Calculated properties

According to r2SCAN, the (1 1 0) InRu₂Ta surface (P4/mmm) (9.0 Å film) has a work function Φ of 4.63 eV.
At the LDA level, a Ga substitutional on Be (Ga_Be) in CdBeSe₂ (I-42d) (1 in 8) (remark: doubtful: it includes the strain energy of another functional's geometry) shows a substitutional energy of 1.72 eV.
According to HSE06, Mg₂TeSe (P4/mmm) has a mean atomic volume of 23.3 Å³/atom.
According to r2SCAN, a Sb substitutional on Ge (Sb_Ge) in FeB-type ZrGe (1 in 16) has a cell parameter a of 7.126 Å, a cell length b of 3.944 Å, a lattice constant c of 5.433 Å, a ⟨d⟩ from the doped site to its 9 NNs of 2.886 Å and a per-atom volume change ΔV/V0 of 1.499 %.
According to r2SCAN+D3(BJ)+SOC, a neutral Sn antisite on the Pd site (Sn_Pd) in SnPdPt₆ (P4/mmm) (32-atom cell) has a mean density of states in a window of roughly ±0.4 eV centred on EF of 0.839 states/eV per atom.
At the r2SCAN level, a neutral W-on-Rh antisite (next to 12 Rh) in WRh7 (Fm-3m) (32-atom cell, Rh-rich) (remark: doubtful) shows a formation enthalpy of -0.25 eV.
At the PBEsol level, a Sn substitutional on Al (Sn_Al) (site 1 of 3) in Al₆Fe (Cmcm) (1 in 24) shows a substitutional energy of 0.96 eV.
According to B3PW91, K2NH5 (Cm) has a mean atomic volume of 16.6 Å³/atom.